{"compound": "PbMgS2", "space_group": "P3m1", "system": "at 4 GPa", "method": "r²SCAN", "lattice constant a [Å]": 3.951, "lattice constant c [Å]": 7.666, "density [g/cm³]": 4.736, "mean distance to the nearest neighbour [Å]": 2.484, "shortest distance from Pb to its first shell of neighbours [Å]": 2.707, "longest distance from Pb to its first shell of neighbours [Å]": 2.707}
{"compound": "RbNbO₃", "space_group": "R3m", "system": "at the lattice parameters of KNbO₃", "method": "GGA-PBEsol", "shear modulus (Hill average) [GPa]": 58.15, "Young's modulus (Hill average) [GPa]": 155.2, "elastic constant C11 [GPa]": 277.5, "elastic constant C12 [GPa]": 112.2, "elastic constant C13 [GPa]": 87.52}
{"compound": "Ca2Ni6Cu3Ag", "space_group": "Imm2", "system": "+1.5% uniaxial strain along [001]", "method": "MACE-MPA-0 (machine-learned potential)", "energy relative to the unstrained cell [meV/atom]": 1.262, "uniaxial stress, positive in tension [GPa]": 1.794}
{"compound": "Be2SnGeAs4", "space_group": "I-4", "method": "HSE", "theoretical band gap [eV]": 1.33}